{"formula": "WMn₄Al", "sg": "F-43m", "xc": "DFT-PBEsol", "lowest optical phonon at the zone centre (negative if imaginary) [cm⁻¹]": 139.5}
{"formula": "Ga₆AlInAs₇Sb", "sg": "Cm", "case": "-0.5% [001] uniaxial strain", "xc": "LAK", "mean electron effective mass [electron masses]": 0.09}
{"formula": "Sc₄Ni₆SnGe₃", "sg": "Pm", "case": "at 4.5 GPa", "xc": "DFT (r2SCAN)", "lattice constant a [Å]": 7.234, "lattice constant b [Å]": 4.148, "lattice constant c [Å]": 7.311, "density [g/cm³]": 6.971, "mean distance to the nearest neighbour [Å]": 2.511, "shortest distance from Sc to its first shell of neighbours [Å]": 2.447}
{"formula": "Ti₃GaC", "sg": "Pm-3m", "case": "ε_biax = -3% in the (001) plane", "xc": "DFT (LDA)", "density of states within about 0.2 eV of the Fermi level [states/eV per atom]": 0.660}